We ran LDA on hexagonal Ga2Sb [No. 194] (uniaxial strain ∥ [0001]: +2.4%) and found that its density of states within about 0.2 eV of the Fermi energy is 0.413 states/eV per atom.
When InGaAl2P4 [Amm2] is calculated with DD-RSH-CAM, the calculated smallest valence-to-conduction band gap at the same k-point is 2.287 eV.
When Ti4CO [P2/m] (on the lattice of Zr4CO) is calculated with PBEsol, the wavenumber of the lowest-lying optical phonon at the Brillouin zone centre (negative if imaginary) is 107.1 cm-1.
We ran SCAN+rVV10 on cubic MgYAu2 [No. 225] and found that its E_f is -0.98 eV/atom.
We ran r2SCAN+D3(BJ)-ATM on monoclinic Zn4SSeTe2 [No. 8] and found that its average volume per atom is 24.5 A^3/atom.
When Au3InAl2 [P4/mmm] is calculated with r2SCAN+rVV10, the average volume per atom is 17.6 A^3/atom.
We ran HSE06+D3(BJ) on monoclinic PoCl [No. 12] (biaxially strained by +2.25% in the (001) plane, cell otherwise fixed) and found that its wavenumber of the lowest-lying optical phonon at the Brillouin zone centre (negative if imaginary) is 32.65 cm-1.
When tetragonal SrCa2AuN [No. 123] is calculated with LDA (remark: doubtful: it includes the strain energy of another functional's geometry), the E_f is -0.82 eV/atom.
When tetragonal PtPdSi4 [No. 123] is calculated with PET-OMAD-S (machine-learned potential), the average volume per atom is 15.9 A^3/atom.
We ran PET-OMat-S (machine-learned potential) on tetragonal Mg4PdAl [No. 97] (remark: without LO-TO splitting) and found that its top zone-centre optical mode is 321 cm-1.
We ran r2SCAN+rVV10 on tetragonal Ba2HFI2 [No. 115] and found that its E_f is -2.49 eV/atom.
We ran PBEsol on orthorhombic Be2Cd3STe4 [No. 44] and found that its longitudinal wave speed cL in a polycrystal is 3.770 km/s, its transverse sound velocity vt of the polycrystalline aggregate is 1.987 km/s and its θD^el is 221.5 K.